Computed values

Q: What does MACE-MPA-0 (machine-learned potential) give for ordered Zn₀.₂Hg₀.₈S (I4̄m2, No. 119)?
A: The lowest zone-centre optic mode frequency (negative when imaginary) is 18.83 cm⁻¹.

Q: What does GFN1-xTB (tight binding) give for CGe₇ (Amm2, No. 38)?
A: The lowest zone-centre optic mode frequency (negative when imaginary) is -96.11 cm⁻¹.

Task: estimate the PET-OMAD-S (machine-learned potential) result for CN₂Ti₂V (P3m1, No. 156).
Answer: lowest zone-centre optic mode frequency (negative when imaginary) 169.2 cm⁻¹

Q: What does MACE-MPA-0 (machine-learned potential) give for AsGa₂In₃N₄ (Imm2, No. 44)?
A: The lowest zone-centre optic mode frequency (negative when imaginary) is 32.33 cm⁻¹.

Q: What does PW91 give for cassiterite (tin(IV) oxide) (+3% (001) biaxial strain, out-of-plane dimension fixed)?
A: The lowest zone-centre optic mode frequency (negative when imaginary) is 106.6 cm⁻¹.

Q: What does PBE give for Cs₃NbO₈ (I4̄2m, No. 121)?
A: The lowest zone-centre optic mode frequency (negative when imaginary) is 32.91 cm⁻¹, the one-third of the trace of the high-frequency dielectric tensor is 2.840, the isotropically averaged refractive index n(λ → ∞) is 1.685 and the birefringence Δn (ne − no) is -0.013.

Task: estimate the PBEsol result for w-boron nitride (-1.5% [112̄0] uniaxial strain).
Answer: lowest zone-centre optic mode frequency (negative when imaginary) 468.7 cm⁻¹ and one-third of the trace of the high-frequency dielectric tensor 4.639
When unstrained BN (phase not stated) is measured, the electronic permittivity is 4.5.

Q: What does LDA give for rutile magnesium difluoride (P4₂/mnm, No. 136)?
A: The lowest zone-centre optic mode frequency (negative when imaginary) is 55.82 cm⁻¹.